Simulation summary

With HSE06, we obtain for a GaO4Ta(001) slab in C2/m (6.4 Å slab) an IP of 7.88 eV. Calculations on In3Zr5 in Fmmm with PET-OMAD-S (machine-learned potential) (remark: doubtful: it relaxed to a cell whose proportions differ from the given one's by over 8%; without LO-TO splitting) yield a highest phonon wavenumber at q = 0 (without LO–TO splitting) of 190 cm-1.